Calculated properties

crystal & symmetry & case & theory & remark & result \\
\hline
Cd2V2O7 (cadmium pyrovanadate) & C2/m & (110) face, t_film = 5.4 Å & DFT-PBEsol & - & mean distance to the nearest neighbour 1.796 Å; distance between the film's outermost nuclei 4.358 Å; shortest distance between two atoms 1.697 Å \\
B11 TiCu (110) & - & t_film = 8.8 Å & DFT-PBE & - & mean distance to the nearest neighbour 2.561 Å; distance between the film's outermost nuclei 6.574 Å; shortest distance between two atoms 2.537 Å \\
hcp silver (0001) & P6_3/mmc & t_film = 4.7 Å & DFT-PBEsol & - & mean distance to the nearest neighbour 2.865 Å; distance between the film's outermost nuclei 2.360 Å; shortest distance between two atoms 2.865 Å \\
Bi2BrI5 & Cm & sheet, N = 2 layers & PBE+D3(BJ) & - & mean distance to the nearest neighbour 3.022 Å; height between the outermost atoms 10.60 Å; mean spacing of the layers 6.899 Å \\
GeP (germanium phosphide) & C2/m & sheet, layer number N = 1 & PBE+D3(BJ) & doubtful: the k-mesh, or the interpolation on it, may be too coarse & mean distance to the nearest neighbour 2.351 Å; height between the outermost atoms 4.944 Å; lattice constant a 3.716 Å; lattice constant b 21.02 Å \\
NiAs-type CrTe & P63/mmc & (10-10) surface, 7.1 Å film & DFT-PBE & - & mean distance to the nearest neighbour 2.823 Å; distance between the film's outermost nuclei 5.933 Å; shortest distance between two atoms 2.820 Å \\
1T-palladium ditelluride (10-10) & - & t_film = 14.0 Å & DFT-PBEsol & - & mean distance to the nearest neighbour 2.649 Å; distance between the film's outermost nuclei 12.60 Å; shortest distance between two atoms 2.637 Å \\
YCu & - & (110) film, about 7 Å thick, with Sc for the outermost Y & DFT-PBE & - & mean distance to the nearest neighbour 2.829 Å; height between the outermost atoms 4.466 Å; distance from a replaced site to the nearest atom of the rest of the film 2.831 Å \\